Simulation summary

RbPd2As2 (C2/m) / r2SCAN meta-GGA / E_form: -0.54 eV atom⁻¹
orthorhombic Ge₈AsTe (Cmc2₁) / r²SCAN+D4 / E_form: 0.00 eV atom⁻¹
Ba3PtN (Cmcm) / r2SCAN meta-GGA / E_form: -0.55 eV atom⁻¹
BaPtO3 (Pbca) / r2SCAN meta-GGA / E_form: -1.74 eV atom⁻¹
ReAu5Bi6Sb6 (P-3) / r2SCAN meta-GGA / E_form: 0.09 eV atom⁻¹
monoclinic Zr₄Ta₄N₁₁ (C2/m) / r2SCAN meta-GGA / E_form: -1.42 eV atom⁻¹
orthorhombic Cr₂Zr₂GeO₁₂ (Pbcn) / r2SCAN meta-GGA / E_form: -2.42 eV atom⁻¹
monoclinic Sr₄Zr₂TiO₈Se₂ (Pc) / r2SCAN meta-GGA / E_form: -3.21 eV atom⁻¹
rhombohedral Y₃Cu₃P₄ (R3̄m) / r2SCAN meta-GGA / E_form: -1.14 eV atom⁻¹
orthorhombic Cs₂AgVSe₄ (Fddd) / r²SCAN+rVV10 / E_form: -1.04 eV atom⁻¹
tetragonal RbGaTe₂ (I4̄2d) / DFT (PBEsol) / E_form: -0.64 eV atom⁻¹
triclinic Ti₆Sn₄W₃MoO₃₂ (P1) / r²SCAN+rVV10 / E_form: -2.60 eV atom⁻¹